{"formula": "La3PdPt2Pb3", "sg": "P-62m", "xc": "r²SCAN", "ρλ figure of merit along the worst transport axis [×10⁻¹⁶ Ω m²]": 39.7}
{"formula": "CrKP2O7", "sg": "P21/c", "xc": "r2SCAN+U", "K 3p electron count per atom (filled states)": 6.0, "occupied K 3p band center relative to the valence band maximum [eV]": -11.60, "Cr 3d electron count per atom (filled states)": 4.0, "occupied Cr 3d band center relative to the valence band maximum [eV]": -2.14, "P 3p electron count per atom (filled states)": 1.1, "occupied P 3p band center relative to the valence band maximum [eV]": -5.84}
{"formula": "Mg3Eu2H10", "sg": "C2/m", "xc": "r2SCAN shifted to the HSE06 gap", "589 nm refractive index along an indicatrix axis inclined at 43° to a": 2.28, "index of refraction at 589 nm for light polarized 22° from the c-axis": 2.30, "nb(589 nm)": 2.32}
{"formula": "CoMnBr4", "sg": "C2/m", "xc": "r2SCAN+U+rVV10", "magnetization M [μB per atom]": 0.00}
{"formula": "FeCu3Rb2F12", "sg": "P1", "xc": "r2SCAN+U", "cell volume per atom [Å³ per atom]": 14.9}
{"formula": "Au2SrBaAs2", "sg": "P-3m1", "xc": "r2SCAN+rVV10", "K0 [GPa]": 64}
{"formula": "C12H16GaNO5W", "sg": "P-1", "xc": "r2SCAN+rVV10", "cell volume per atom [Å³ per atom]": 10.4}
{"formula": "Mg6Ge2Si", "sg": "Immm", "xc": "r²SCAN", "cell volume per atom [Å³ per atom]": 21.4}